Computed values

According to GGA-PBE, As2CrFe [P-3m1, #164] has a density of states N(E) averaged over approximately E_F ± 0.2 eV of 0.639 states/eV per atom, an average Fermi velocity of 3.487 10⁵ m/s, a spin polarisation near the Fermi level of 40.43 % and a highest spin moment of any atom of 2.385 μB.
According to WC, InO3Ti [R3c, #161] has a density of states N(E) averaged over approximately E_F ± 0.2 eV of 0.545 states/eV per atom.
At the DFT-LDA level, Ni2Ga2N [P4/mmm] shows a density of states N(E) averaged over approximately E_F ± 0.2 eV of 0.552 states/eV per atom.
At the GGA-PBEsol level, B2 AlNi [Pm-3m, #221] shows a density of states N(E) averaged over approximately E_F ± 0.2 eV of 0.414 states/eV per atom, an average Fermi velocity of 7.348 10⁵ m/s and an E − E(CuPt-type) of -256.3 meV per atom.
According to rVV10, GeSi2Sn [P3m1, #156] (-1.5% isotropic strain within the (0001) plane) has a density of states N(E) averaged over approximately E_F ± 0.2 eV of 0.267 states/eV per atom, a total energy per atom referenced to zero strain of 4.092 meV per atom and a mean in-plane stress σ_∥ (positive = tensile) of -1.741 GPa.
At the TPSS level, Cd2Se3Sn2Te [Pmmm, #47] shows a density of states N(E) averaged over approximately E_F ± 0.2 eV of 0.176 states/eV per atom.
At the DFT-LDA level, TiV2 [Fd-3m] shows a density of states N(E) averaged over approximately E_F ± 0.2 eV of 2.384 states/eV per atom.
At the r²SCAN level, a two-dimensional crystal of LaLuTe6 (strained -2.4% along both in-plane axes) shows a density of states N(E) averaged over approximately E_F ± 0.2 eV of 0.170 states/eV per atom and a mean in-plane 2D stress (positive = tensile) of -5.618 N/m.
According to WC, Mo2Si4TiZr [Pmm2, #25] has a density of states N(E) averaged over approximately E_F ± 0.2 eV of 0.559 states/eV per atom.
According to GGA-PBE, alpha-BMo (-2.4% isotropic strain within the (001) plane) (remark: doubtful: the average over energy may be far from the value at the Fermi level itself, and can even change the other way) has a density of states N(E) averaged over approximately E_F ± 0.2 eV of 0.315 states/eV per atom.
According to GGA-PBE, CeS6Sr2W [P4/mmm, #123] has a density of states N(E) averaged over approximately E_F ± 0.2 eV of 0.502 states/eV per atom.
At the PW91 level, RuCoNiSi6 [Imm2] shows a density of states N(E) averaged over approximately E_F ± 0.2 eV of 0.350 states/eV per atom.